Calculated properties

HSE06 run on zinc-blende GaAs (F-43m), As on Ga's site next to Ga on As's site, charge -1, spin 1/2, about C3v symmetry, nucleus: As with 1 Ga at 2.49 Å and 3 As at 2.52 to 2.53 Å, part of the defect, 2.52 Å from the atom with the most spin (remark: this charge is never the stable one; the isotropic part lacks core polarization; in a test radical the isotropic part was over 25% off the all-electron value) finished: isotropic ⁷⁵As hyperfine coupling a = 2060 MHz, axial ⁷⁵As hyperfine coupling b (A∥ = a + 2b) = 51.0 MHz
r²SCAN with HSE06 band edges run on orthorhombic tantalum(V) nitride, tantalum-site gold, on the 8f site with 6 N neighbours at a mean 2.09 Å, with the pure elements as reservoirs (remark: not checked against measurements) finished: formation energy with Fermi level in mid gap = 9.43 eV, most stable charge with Fermi level in mid gap = 0.00 e
RPBE//r²SCAN+rVV10 run on reconstructed hydroxylated tetragonal SrTiO₃(001) with SrO termination, μ2-OH bridging two Sr plus lattice OH, after adsorption of 1.7 HF/nm², removal of one surface atom as H2O(g), 1.21 nm² cell (remark: not checked against measurements; an upper bound) finished: removal energy (at the easiest site found, with any ligands taken from the surface) = 0.59 eV
HSE06 run on GaAlSb2 (P-4m2), Hf on Ga's site, an ordered alloy (remark: this method missed its lab check on levels) finished: zero phonon line (hole capture at charge 0) = 0.79 eV, relaxation energy (hole capture at charge 0) = 0.07 eV, emission peak if radiative (hole capture at charge 0) = 0.72 eV, emission width at 300 K (hole capture at charge 0) = 0.14 eV